Computed values

Formula  Space group  Method  Atomic volume [Å³/atom]
CoFeSi2Sn2  C2  HSE06 hybrid DFT  14.8
Cs3KMoO8W  P3m1  r2SCAN meta-GGA  21.9